Simulation summary

r2SCAN-D4//ωB97X-D3(BJ) gives the gas-phase ion-pair formation e⁻ + SnMe3(NEt2) → SnMe3⁻ + NEt2⁺ (rearranged) + e⁻ (remark: not checked against measurements) a thermochemical threshold at 0 K of 6.13 eV.

CCSD(T)//ωB97X-D3(BJ) predicts that dissociative ionization of gaseous Al(NH2) to Al + NH2⁺ + 2 e⁻ by electron impact (remark: not checked against measurements) has a thermochemical threshold at 0 K of 15.49 eV.

PBE0-D3(BJ)//ωB97X-D3(BJ) gives the gas-phase ion-pair formation e⁻ + SiEt → Si⁻ + C2H5⁺ + e⁻ (remark: not checked against measurements) a thermochemical threshold at 0 K of 9.49 eV.

CCSD(T)//ωB97X-D3(BJ) predicts that the gas-phase dissociative electron attachment e⁻ + SiMe3(SMe) → SiMe3 + SMe⁻ (remark: not checked against measurements) has a thermochemical threshold at 0 K of 2.07 eV.